4H-SiC (P63mc), Mn on Si's site, 4H polytype, quasi-cubic (k) Si site, charge -1, 4 unpaired electrons, no free-carrier scattering, 1e20 defects/cm³, averaged over directions
functional: r²SCAN + T-matrix and Boltzmann transport
remark: this method missed its lab check on dopants that give free carriers; leaves out scattering by the defect's spin or reorientation; rough, as its electronic state depends on the k-points; sensitive to a small gap between the defect's levels
lattice thermal conductivity κ_L at 300 K in the mass-only approximation for defect scattering: 288 W/mK